First-principles data

## Mn3Fe [I4/mmm]
r2SCAN results
nearest neighbours (Mn–Fe): 2.61 Å
nearest neighbours (Mn–Mn): 2.63 Å

## NaSnSbBr6 [P42nm, tetragonal]
r²SCAN+rVV10 results
nearest neighbours (Sb–Br): 2.80 Å
nearest neighbours (Na–Br): 2.92 Å
nearest neighbours (Sn–Br): 2.94 Å

## La2Fe2Al2C [C2/m, monoclinic]
r2SCAN results
nearest neighbours (Fe–C): 1.81 Å
nearest neighbours (Fe–Al): 2.47 Å
nearest neighbours (La–C): 2.78 Å

## CaZn2In [Fm-3m, cubic]
r2SCAN results
nearest neighbours (Ca–Zn): 2.97 Å
nearest neighbours (Zn–In): 2.97 Å